| crystal | symmetry | system | functional | substitution energy [eV] |
|---|---|---|---|---|
| zinc-blende MgSe | F-43m | Cd substituting for Mg, 1 in 27 | HSE06 | 1.30 |